Computed values

amorphous multicomponent oxide with In, Ga and Zn cations in a mole ratio of 5:1:3, In atom (bonded to 6 O at 2.07 to 2.50 Å), defect-free, quenched sample 4 by r2SCAN with semicore states (remark: such values missed their lab check, which had only other elements; a learned potential made the glass) → ¹¹⁵In NQCC (C_Q) -280 MHz
wurtzite beryllium monoxide, B replacing Be (B_{Be}), charge +1, atom: O with 1 B at 1.51 Å and 3 Be at 1.73 Å, 1.5 Å from the defect by PBEsol ΔSCF on r2SCAN geometries (remark: such values missed their lab check) → O 1s core-level binding energy shift from the defect-free crystal 1.52 eV
(Y_Hf, V_O) defect pair at the 180° domain wall parallel to (010) in the polar orthorhombic Pca2₁ phase of HfO2, with the tetragonal pattern kept and the polar layers in register, charge +1, defect at (0, 0, 0) and (-0.25, -0.25, -0.25) of the non-polar parent's cell, 3-fold O site, one defect per 53 Å² of wall, wall moving with oxygen staying in its cation tetrahedron by r2SCAN on r2SCAN+rVV10 geometries (remark: not checked against measurements) → clean-wall barrier for an equal wall area 0.282 eV
gas-phase dissociative electron attachment e⁻ + MoO2Cl2(SMe2) → MoOCl2(SMe2) + O⁻ by ωB97M-V//ωB97X-D3(BJ) (remark: not checked against measurements; a ground state's spin is unsure) → thermodynamic threshold (T = 0 K) 3.71 eV
180° ferroelectric domain wall parallel to (100) in the polar orthorhombic (Pca2_1) phase of HfO2, with the tetragonal pattern kept and the polar layers in register, at -3% biaxial strain across the polar axis by r2SCAN (remark: not checked against measurements) → domain wall formation energy (DWE) 325.7 mJ/m², coherent domain-wall motion barrier per step, with O kept in its cation tetrahedron 74.5 mJ/m², ΔP across the domain wall with O confined to its cation tetrahedron 124.2 μC cm⁻²
aqueous reaction with reactants SiH2(CH3)(SiH2OH) and H2O2 and products SiH2(CH3)(OSiH2OH) and H2O, undissociated molecules at 1 mol/L in pure water, no explicit solvent by DLPNO-CCSD(T)/CBS//B3LYP-D4 plus ωB97M-V/SMD solvation (remark: checked against only a few measurements) → reaction free energy at 25 °C -559.2 kJ mol⁻¹
clean C54-TiSi2(001) slab, surface Ti atom (bonded to 8 Si, and to I of the adsorbate; level with the adsorbate-free surface's top heavy atom; one of 2 alike) beside intact adsorbed SiH2I2, coverage 0.64 per nm² by RPBE ΔSCF on r2SCAN+rVV10 geometries (remark: its lab check passed, but had no case like this; the thin slab distorts; the surface is metastable, as it has a lower form; at best metastable, as a reacted form is lower) → binding energy offset of the titanium 2p3/2 photoemission peak from the substrate's own peak 0.45 eV
clean (110) surface of tungsten, bis(ethylbenzene)molybdenum adsorbed on a full inhibitor layer of butanethiol (bound by BuSH → C4H9* + S* + ½ H2; 2.7 per nm²), 1.48 nm² cell, gas at 10 Pa by transition-state theory on optB88-vdW//r2SCAN+rVV10 (remark: not checked against measurements; a structure isn't fully relaxed; with estimated vibrations) → log10 of the fractional coverage of physisorbed or chemisorbed intact molecules in equilibrium with the gas at 250 °C, not counting reactions -4.3
Si(001)-(2×1) slab with the remaining surface sites passivated by hydrogen, band of the Si-H stretch of SiH bonded to three Si (2 modes per cell) at the reacting site after the step Cl* + H* → HCl(g) (with one atom from each of two neighbouring top atoms that aren't dimerised (SiH-Cl and SiH-H); each site atom also has an outer H), 2.4 nm² cell by rev-vdW-DF2 (remark: not checked against measurements; the product may have lower forms) → IR intensity per cell with the field normal to the surface 34 km/mol
H-terminated Si(001)-(2×1) under +3.0% in-plane strain, neutral As atom on Si's site, 2.51 nm² cell by rev-vdW-DF2//r2SCAN+rVV10 (remark: r2SCAN+rVV10 missed its lab check) → segregation energy to the 6th atomic layer from the 9th (negative = energetically favored) -0.01 eV, segregation energy from the ninth atomic layer to the top atomic layer, with that site's H gone to the gas as ½ H2 (negative if favourable) -0.70 eV
CaGaSn (P6_3/mmc), r2SCAN structure by LAK → ballistic conductance per unit area across the (0001) plane 0.0747 ×10¹⁵ S/m², ballistic conductance per unit area across the (10-10) plane 0.0725 ×10¹⁵ S/m², ballistic conductance per unit area across the (11-20) plane 0.0705 ×10¹⁵ S/m², ballistic conductance per unit area across the (10-11) plane 0.0734 ×10¹⁵ S/m²
amorphous multicomponent oxide with In, Ga and Zn cations in a mole ratio of 1:3:6, O atom (bonded to 1 In, 1 Ga and 1 Zn; 2.84 Å from the defect) at an O vacancy holding two H (charge +2; as one H on metal and a hydroxyl; the missing O was bonded to 1 Ga and 3 Zn; nearest metals Ga at 1.8 Å, Zn at 2.1 Å, Zn at 2.3 Å, Zn at 2.8 Å and Zn at 3.3 Å) by HSE06 on r2SCAN geometries (remark: such values missed their lab check; a learned potential made the glass; the structure isn't a minimum in HSE06) → ¹⁷O NMR quadrupolar coupling parameter C_Q 5.67 MHz
wurtzite AlN with Mg on 8.33% of the cation sites and Hf on 8.33% of the cation sites, stress-free, one quasi-random Al40Mg4Hf4N48 cell by r2SCAN+rVV10 → density ρ 4.073 g cm⁻³, effective polar phonon frequency (⊥ c) 644 1/cm, effective polar phonon frequency (∥ c) 551 1/cm
bare Mo(110), surface Mo atom (bonded to 10 Mo, and to O of the adsorbate; level with the adsorbate-free surface's top heavy atom; one of 2 alike) beside reacted N2O (split into N2 (on Mo) and O (on Mo)), coverage 0.89 per nm² by r2SCAN+rVV10 (remark: other products may be lower) → Mo-Mo bond length (min) 2.61 angstrom, upper end of the Mo–Mo bond-length range 3.16 angstrom, Mo–O(ads) bond length 2.01 angstrom
an adlayer of C2H5 on Al-terminated Al3Ti(110), 1.4 nm² cell by rev-vdW-DF2 (remark: not checked against measurements) → mean formation energy per adsorbate at 0.7 per nm², against CH4(g) and H2(g) 1.19 eV, mean formation energy per adsorbate at 2.9 per nm², against CH4(g) and H2(g) 1.13 eV, mean formation energy per adsorbate at 4.3 per nm², against CH4(g) and H2(g) 1.10 eV, mean formation energy per adsorbate at 5.0 per nm², against CH4(g) and H2(g) 1.15 eV, mean formation energy per adsorbate at 5.7 per nm², against CH4(g) and H2(g) 1.21 eV, mean formation energy per adsorbate at 6.4 per nm², against CH4(g) and H2(g) 1.28 eV
Si3N4 with an overlayer of SiO2, Si atom (bonded to 4 N at 1.73 to 1.74 Å; 2.6 Å into the amorphous Si3N4 from the interface) in a stack by PBEsol ΔSCF on HSE06 geometries (remark: atoms' shifts narrowly missed their lab check; one small model of the interface; the frozen core made Si's shifts 12% too large in test molecules) → Si 2p core-level shift with respect to the mean binding energy in the a-Si3N4 interior 0.14 eV, ΔE_B(Si 2p, initial state) relative to the amorphous Si3N4 interior mean 0.02 eV, final-state part of the Si 2p CLS (vs. a-Si3N4 interior mean) 0.12 eV
gaseous SiMeCl2, name: dichloro(methyl)silicon by CCSD(T)//ωB97X-D3(BJ) → EA_adiab 2.22 eV
K6ZnBi5 (Pmmn), r2SCAN structure, axes a < c < b by LAK + Boltzmann transport with a constant mean free path (remark: the same calculation in r2SCAN missed its lab check; without dispersion, so weakly bound layers or chains may lie too far apart; its Fermi surface is small, so slight doping could change this greatly; the mean Hall coefficient's sign depends on the scattering that is assumed; so anisotropic that a polycrystal's value can lie far from the mean; numerically unsure, as it hardly conducts in one direction) → ordinary Hall effect (OHE) coefficient in a weak a-axis magnetic field at 295 K (negative for electrons) -125 ×10⁻¹⁰ m³/C, ordinary low-field Hall coefficient R_H for B ∥ b at 295 K (negative for electrons) 38.3 ×10⁻¹⁰ m³/C, R_H (ordinary, B → 0, B ∥ c, T = 295 K, negative if electron-like) 43.5 ×10⁻¹⁰ m³/C, orientationally averaged weak-field ordinary Hall coefficient at 295 K -14.5 ×10⁻¹⁰ m³/C
gas-phase reaction Zr(nPr)(OMe)3 → ZrH(OMe)3 + propene by ωB97M(2)//PBE0-D3(BJ) (remark: not checked against measurements) → ΔH^‡(298 K), single step 129.2 kJ mol⁻¹
dissociative ionization of gaseous C2F5CH2OH to C2F5⁺ + CH2OH + 2e⁻ by electron impact, parent molecule: 2,2,3,3,3-pentafluoro-1-propanol by ωB97M-V//ωB97X-D3(BJ) → thermodynamic threshold (T = 0 K) 13.09 eV
LaPt (Cmcm) by PBEsol (remark: not checked against measurements) → ballistic conductance per unit area across the (001) plane 0.810 ×10¹⁵ S/m², ballistic conductance per unit area across the (100) plane 0.634 ×10¹⁵ S/m², ballistic conductance per unit area across the (010) plane 0.548 ×10¹⁵ S/m², ballistic conductance per unit area across the (110) plane 0.642 ×10¹⁵ S/m², ballistic conductance per unit area across the (101) plane 0.751 ×10¹⁵ S/m², ballistic conductance per unit area across the (011) plane 0.773 ×10¹⁵ S/m²
amorphous WO3 with an OH density of 4.1 nm⁻², as a model of native W oxide, reaction O-H* + Ru(EtCp)(NC4H4) → O-Ru(EtCp)* + pyrrole (Ru(EtCp)(NC4H4) = (ethylcyclopentadienyl)(pyrrolyl)ruthenium), 1.46 nm² cell by r2SCAN+rVV10 (remark: one patch of a glass that a learned potential made) → length of the Ru-O bond created by the reaction, measured in the product 2.01 angstrom
Al2O3/SiO2 on Si(001), mean line of the regular O atoms inside the amorphous SiO2 on the channel's upper face in a stack by r2SCAN ΔSCF on HSE06 geometries (remark: one small model of the interface) → binding energy of the oxygen 1s core level with respect to the top of the silicon valence band, calibrated on one measured line 532.56 eV
Cl on O's site in amorphous In-Ga oxide (In:Ga = 1:2), Fermi level at the conduction band minimum, against ½Cl2 and ½O2 by HSE06 (relaxed in HSE06) (remark: a learned potential made the glass; not checked against measurements) → standard deviation of the defect formation energy across sites (q = +1) 0.70 eV
gas-phase reaction Ta(NEt2)5 + H2S → Ta(NEt2)4(SH) + HNEt2 by transition-state theory on ωB97M(2)//PBE0-D3(BJ) (remark: not checked against measurements; the barrier from the reactants' complex may be much higher) → common logarithm of the pseudo-unimolecular rate constant in s⁻¹ at 200 °C with the co-reactant at 100 Pa -2.7, common logarithm of the pseudo-unimolecular rate constant in s⁻¹ at 300 °C with the co-reactant at 100 Pa -2.0, common logarithm of the pseudo-unimolecular rate constant in s⁻¹ at 400 °C with the co-reactant at 100 Pa -1.5
theta-aluminium oxide, N replacing O (N_{O}), charge +2, spin 1/2, on the O site with 3 Al at a mean 1.83 Å, about C1 symmetry, nucleus: Al with 4 O at 1.72 to 1.85 Å, 2.7 Å from the atom with the most spin by PBEsol on HSE06 geometries → aluminum-27 nuclear quadrupole coupling eQV_zz/h 13.0 MHz, net spin within the atom's Voronoi cell 0.002 electrons
overlayer of SiCl on Si-terminated MnP-type RhSi(011) (axes b < a < c), 1.58 nm² cell by optB88-vdW//rev-vdW-DF2 (remark: not checked against measurements; at best metastable in rev-vdW-DF2; lies above a mixture of thinner and denser layers in rev-vdW-DF2) → E_f/adsorbate (mean) at 8.2 per nm², gas references SiH4, HCl and H2 -1.43 eV, E_f/adsorbate (mean) at 8.8 per nm², gas references SiH4, HCl and H2 -1.35 eV
clean AlN(10-10), N atom (in C2H6N; bonded to 2 C, and to Al of the surface) of the adsorbed product of the step Hf(NMe2)4 → Hf(NMe2)3* + NMe2*, coverage 1.08 per nm² by r2SCAN ΔSCF on r2SCAN+rVV10 geometries (remark: not checked against measurements; the product may have lower forms) → N 1s CLS vs. the N site with one Hf and 2 C as bonded neighbours in gas-phase TDMAHf -0.21 eV, initial-state N 1s CLS vs N bonded to 2 C and Hf in Hf(NMe2)4(g) 0.86 eV, screening component of ΔE_B(N 1s) vs. N bound to 2 C and Hf in TDMAH vapor -1.07 eV
bare Cu(111) vs. methylated a-SiO2 as a SiOCH model (2.8 nm⁻² Si-CH3, 1.4 nm⁻² OH), initial uptake of bis(ethylcyclopentadienyl)ruthenium after the inhibitor acetic acid (100 Pa; a full layer wherever it stays), precursor at 10 Pa by transition-state theory on r2SCAN+rVV10 (no better than guessing on published processes) (remark: this method missed its lab check on sticking probabilities; first steps on ideal surfaces, not a film's selectivity; one patch of a glass that a learned potential made; the slab may have a lower form; this approach missed its lab check on selectivity; uptake on Cu(111) is rough) → log10 of the uptake selectivity for Cu(111) over SiOCH (ratio of rates) at 150 °C -23.8, log10 of the uptake selectivity for Cu(111) over SiOCH (ratio of rates) at 250 °C -20.2, log10 of the uptake selectivity for Cu(111) over SiOCH (ratio of rates) at 350 °C -17.6
zinc blende ZnO doped with Ti on 2.08% of cation sites, charge-compensated by cation vacancies on 2.08% of cation sites, stress-free, one quasi-random Zn46TiO48 cell by r2SCAN+rVV10 (remark: not checked against measurements) → total energy difference with respect to the wurtzite phase 19.4 meV per formula unit
N2H4 adsorption complex on OH-covered amorphous SiO2, with 4.1 OH groups/nm², coverage 0.69 per nm², intact by r2SCAN+rVV10 (remark: one small patch, and a learned potential made the glass; the surface is metastable, as it has a lower form) → d_min(H···N) for O-H···N hydrogen bonds donated by the surface 1.65 angstrom, largest change in d(N–H) from the free to the adsorbed molecule 0.006 angstrom, largest-magnitude change in N-N bond length on adsorption (signed) 0.001 angstrom
gas-phase electron-impact dissociative ionization GeH(NH2)3 + e⁻ → NH2⁺ + GeH(NH2)2 + 2e⁻ by r2SCAN-D4//ωB97X-D3(BJ) (remark: not checked against measurements) → thermodynamic threshold (T = 0 K) 14.50 eV